Formula, Space group, System, Method, Result
Ba2HN, "P-3m1, trigonal", -, HSE06, a 3.914 Å; unit-cell edge length c 6.953 Å; mass density 5.215 g/cm³; mean nearest-neighbor separation 2.788 Å; mean Ba–neighbor distance (6 nearest neighbors) 2.856 Å
CuGaPd2Sc4, "R-3m, rhombohedral", "Ge at the Ga position, 1 of 4 replaced", r2SCAN, a 4.658 Å; unit-cell edge length c 22.89 Å; average distance from the dopant site to its 14 nearest neighbors 3.064 Å; volumetric strain based on volume per atom -0.006 %